Computed values

formula  system  method  mean length of the bonds involved in the stretch [Å]
OH-terminated α-cristobalite SiO2(101) with 4.9 single Si-OH groups per nm²  band of the Si-O stretch of OH bonded to Si (mixed with the bend of OH bonded to Si; motion of the slab's own bonds; 7 modes per cell) at the reacting site before the step O-H* + Si(nPr)(OMe)3 → O-Si(OMe)3* + C3H8, lateral cell size 1.6 nm²  PBEsol  1.642